DFT results

With Ziman's formula (on r2SCAN's electron-phonon coupling, with PBEsol's spin-orbit correction), we obtain for PtAu [R-3m] a rise of the phonon-limited resistivity with temperature at 300 K in r2SCAN, with any correction for spin-orbit coupling of 0.346 % per K.
Calculations on V5B6 [Cmmm] with phonons alone in PBEsol, at 300 K yield a mean free path of electrons at 300 K of 10.9 nm.
Calculations on SrRh5As2 [Immm] with r2SCAN meta-GGA yield a volume of 16.8 Å³ per atom.
Calculations on W3Mo13 [Amm2] with r2SCAN meta-GGA yield a phonon-limited resistivity at 300 K along the best direction in r2SCAN of 7.25 μΩ cm.